First-principles data

| crystal | system | theory | result |
|---|---|---|---|
| the third transition state in the aqueous cleavage of the Si-N bond of Si(NH2)2F-NH2 (a cluster model of silicon nitride) by HF with H3O⁺ | 3 further explicit waters, etchant at 1 mol/L, its parts already together, associative path; at this point: 3 H transfers | ωB97M-V/SMD//B3LYP-D4 | Si–N(leaving group) Wiberg bond index 0.61; central Si atomic charge (IAO) 1.85 e; IAO-derived partial atomic charge on the N being displaced -0.96 e |
| first intermediate formed when aqueous H3PO4 cleaves the Si-N bond of the silicon nitride model cluster Si(NH2)(OH)2-NHSiH3 | 3 further explicit waters, etchant at 1 mol/L, associative path; at this point: adduct | ωB97M-V/SMD//B3LYP-D4 | Si–N(leaving group) Wiberg bond index 0.76; central Si atomic charge (IAO) 1.81 e; IAO-derived partial atomic charge on the N being displaced -1.19 e |
| third intermediate in the aqueous cleavage of the Si-N bond of Si(OH)3-NHBH2 (a cluster model of SiBN) by HF with H3O⁺ | 3 further explicit waters, etchant at 1 mol/L, its parts already together, associative path; at this point: adduct | ωB97M-V/SMD//B3LYP-D4 | Si–N(leaving group) Wiberg bond index 0.31; central Si atomic charge (IAO) 1.94 e; IAO-derived partial atomic charge on the N being displaced -0.82 e; WBI of the newly formed Si–F bond 0.55 |
| the first intermediate in the aqueous cleavage of the Si-N bond of Si(OH)2F-NHSiH3 (a cluster model of silicon nitride) by water | 3 further explicit waters, in pure water, associative path; at this point: adduct | ωB97M-V/SMD//B3LYP-D4 | Si–N(leaving group) Wiberg bond index 0.76; central Si atomic charge (IAO) 1.88 e; IAO-derived partial atomic charge on the N being displaced -1.20 e |
| third transition state for Si–N bond breaking in aqueous silicon nitride etching by H2O with the aid of H3PO4 (cluster model Si(NHSiH3)(OH)2-NHSiH3) | 3 further explicit waters, etchant at 1 mol/L, associative path; at this point: H transfer | ωB97M-V/SMD//B3LYP-D4 | Si–N(leaving group) Wiberg bond index 0.37; central Si atomic charge (IAO) 1.81 e; IAO-derived partial atomic charge on the N being displaced -0.93 e |
| first intermediate formed when aqueous H3PO4 cleaves the Si-N bond of the silicon nitride model cluster Si(NH2)2(OH)-NH2 | 3 further explicit waters, etchant at 1 mol/L, associative path; at this point: adduct | ωB97M-V/SMD//B3LYP-D4 | Si–N(leaving group) Wiberg bond index 0.79; central Si atomic charge (IAO) 1.80 e; IAO-derived partial atomic charge on the N being displaced -1.02 e |
| the fifth transition state in the aqueous cleavage of the Si-N bond of Si(NH2)2F-NHSiH3 (a cluster model of silicon nitride) by water (helped by H3PO4) | 3 further explicit waters, etchant at 1 mol/L, associative path; at this point: Si-O breaks | ωB97M-V/SMD//B3LYP-D4 | Si–N(leaving group) Wiberg bond index 0.72; central Si atomic charge (IAO) 1.83 e; IAO-derived partial atomic charge on the N being displaced -1.19 e |
| second transition state in the aqueous cleavage of the Si-N bond of Si(OH)2-NH in the ring Si(OH)2NH(SiH2NH)3 (a cluster model of silicon nitride) by water | 3 further explicit waters, in pure water, associative path; at this point: 3 H transfers | ωB97M-V/SMD//B3LYP-D4 | Si–N(leaving group) Wiberg bond index 0.68; central Si atomic charge (IAO) 1.78 e; IAO-derived partial atomic charge on the N being displaced -1.17 e |
| first transition structure in the reaction where HF cleaves the Si–N bond of Si(NHSiH3)2(OH)–NHSiH3 (a molecular model of silicon nitride) in water | 3 further explicit waters, etchant at 1 mol/L, associative path; at this point: Si-F forms | ωB97M-V/SMD//B3LYP-D4 | Si–N(leaving group) Wiberg bond index 0.74; central Si atomic charge (IAO) 1.79 e; IAO-derived partial atomic charge on the N being displaced -1.19 e; WBI(Si–F, forming) 0.16 |
| second intermediate in the aqueous cleavage of the Si-N bond of Si(NH2)3-N(SiH3)2 (a cluster model of silicon nitride) by NH2OH (by its O) | 3 further explicit waters, etchant at 1 mol/L, associative path; at this point: adduct | ωB97M-V/SMD//B3LYP-D4 | Si–N(leaving group) Wiberg bond index 0.65; central Si atomic charge (IAO) 1.72 e; IAO-derived partial atomic charge on the N being displaced -1.34 e; WBI of the newly formed Si–O bond 0.69 |
| third intermediate in the aqueous cleavage of the Si-N bond of Si(NH2)3-N(SiH3)2 (a cluster model of silicon nitride) by HF | 3 further explicit waters, etchant at 1 mol/L, associative path; at this point: adduct | ωB97M-V/SMD//B3LYP-D4 | Si–N(leaving group) Wiberg bond index 0.58; central Si atomic charge (IAO) 1.75 e; IAO-derived partial atomic charge on the N being displaced -1.31 e |
| fourth transition state in the aqueous cleavage of the Si-N bond of SiF3-NHSiH3 (a cluster model of silicon nitride) by NH2O⁻ | 3 further explicit waters, etchant at 1 mol/L, associative path; at this point: H transfer | ωB97M-V/SMD//B3LYP-D4 | Si–N(leaving group) Wiberg bond index 0.65; central Si atomic charge (IAO) 1.89 e; IAO-derived partial atomic charge on the N being displaced -1.20 e |
| the fourth transition state in the aqueous cleavage of the Si-N bond of Si(NH2)2F-NHSiH3 (a cluster model of silicon nitride) by water (helped by H2PO4⁻) | 3 further explicit waters, etchant at 1 mol/L, associative path; at this point: H transfer | ωB97M-V/SMD//B3LYP-D4 | Si–N(leaving group) Wiberg bond index 0.74; central Si atomic charge (IAO) 1.83 e; IAO-derived partial atomic charge on the N being displaced -1.16 e |
| first intermediate in the aqueous cleavage of the Si-N bond of Si(NHSiH3)(OSiH3)(OH)-NHSiH3 (a cluster model of silicon oxynitride) by water | 3 further explicit waters, in pure water, associative path; at this point: adduct | ωB97M-V/SMD//B3LYP-D4 | Si–N(leaving group) Wiberg bond index 0.64; central Si atomic charge (IAO) 1.77 e; IAO-derived partial atomic charge on the N being displaced -1.13 e |
| INT2 for aqueous H3PO4-assisted Si–N hydrolysis of the Si3N4 model cluster SiF3-NHSiH3 | 3 further explicit waters, etchant at 1 mol/L, associative path; at this point: adduct | ωB97M-V/SMD//B3LYP-D4 | Si–N(leaving group) Wiberg bond index 0.47; central Si atomic charge (IAO) 2.02 e; IAO-derived partial atomic charge on the N being displaced -0.95 e; WBI of the newly formed Si–O bond 0.64 |
| first transition structure in the reaction where HF cleaves the Si–N bond of Si(OH)2F–NHSiH3 (a molecular model of silicon nitride) in water | 3 further explicit waters, etchant at 1 mol/L, associative path; at this point: Si-F forms and 2 H transfers | ωB97M-V/SMD//B3LYP-D4 | Si–N(leaving group) Wiberg bond index 0.74; central Si atomic charge (IAO) 1.93 e; IAO-derived partial atomic charge on the N being displaced -1.19 e; WBI(Si–F, forming) 0.14 |